First-principles data

Mg3CdZn2O6 in Cm, -1.5% uniaxial strain along [010] / PBEsol (remark: doubtful: the differences between the cells may be largely numerical noise or rounding) / electron effective mass m*: 0.25 m_e
Pb₂SnI₆ in P3m1, no. 156, +4.5% biaxial strain in the (0001) plane / MS2 / electron effective mass m*: 0.46 m_e
PbCdS₂ in I4/mcm, no. 140, on the lattice of PbHgS2 / PBE / electron effective mass m*: 0.27 m_e
CsPbBrCl₂ in P4/mmm, no. 123, +1.5% uniaxial strain along [001] / PBEsol / electron effective mass m*: 0.21 m_e
Cs2PdF6 in Fm-3m / PBEsol / electron effective mass m*: 3.14 m_e
theta-aluminum(III) oxide, +1.6% biaxial strain in the (001) plane, other dimensions held / LDA / electron effective mass m*: 0.37 m_e
MgInAlO₄ in R3m, no. 160, +2% uniaxial strain along [1-100], other dimensions held / PBE / electron effective mass m*: 0.30 m_e
CsRb₃F₂Br₂ in I4/mmm, no. 139 / LDA / electron effective mass m*: 0.40 m_e
wurtzite boron nitride, -0.8% biaxial strain in the (11-20) plane / GFN1-xTB (tight binding) / electron effective mass m*: 0.98 m_e
La₂YScO₆ in P3m1, no. 156 / r²SCAN / electron effective mass m*: 1.31 m_e
α-magnesium dihydride in P4₂/mnm, no. 136 / PW91 / electron effective mass m*: 0.48 m_e
antifluorite disodium selenide in Fm-3m, no. 225, +2% biaxial strain in the (110) plane, other dimensions held / PBEsol+SOC / electron effective mass m*: 0.22 m_e